{"formula": "MnS", "sg": "P4₂/mnm", "xc": "r2SCAN+rVV10 fit to orders, mean field", "Néel temperature in the mean-field approximation from a fit to the energies of magnetic configurations [K]": 624}
{"formula": "Ba2Mn3AsP3", "sg": "Imm2", "case": "transition: Néel", "xc": "r2SCAN fit to orders, mean field", "Néel temperature in the mean-field approximation from a fit to the energies of magnetic configurations [K]": 1515}
{"formula": "Mn2TlAsTe", "sg": "I4mm", "case": "transition: Néel", "xc": "r2SCAN+rVV10 fit to orders, mean field", "Néel temperature in the mean-field approximation from a fit to the energies of magnetic configurations [K]": 1225}
{"formula": "VO", "sg": "Pmmn", "xc": "r2SCAN fit to orders, mean field", "Néel temperature in the mean-field approximation from a fit to the energies of magnetic configurations [K]": 1812}